Calculated properties

K$_2$ZrI$_6$O$_{18}$ (No. 148), free carriers (electrons) by r2SCAN+SOC => 900 K Seebeck coefficient when doped to 1e+18 carriers per cubic centimeter -765 μV/K, 900 K Seebeck coefficient when doped to 1e+19 carriers per cubic centimeter -566 μV/K, 900 K Seebeck coefficient when doped to 1e+20 carriers per cubic centimeter -368 μV/K, 900 K Seebeck coefficient when doped to 1e+21 carriers per cubic centimeter -169 μV/K